[HSE06] PdCoO2 delafossite, (10-10) biaxial strain, ε = +0.8%: average volume per atom = 10.3 A^3/atom